First-principles data

H-covered 4H-SiC(11-20), neutral B atom on C's site, 1.07 nm² surface cell / r2SCAN+rVV10 (remark: this method missed its lab check) / segregation energy from the fifth atomic layer to the top atomic layer (negative if favourable) -0.26 eV / segregation energy from the fifth atomic layer to the second atomic layer (negative if favourable) -0.05 eV / segregation energy from the fifth atomic layer to the third atomic layer (negative if favourable) -0.01 eV / segregation energy from the fifth atomic layer to the fourth atomic layer (negative if favourable) -0.02 eV / segregation energy from the fifth atomic layer to the top atomic layer, with that site's H gone to the gas as ½ H2 (negative if favourable) 0.27 eV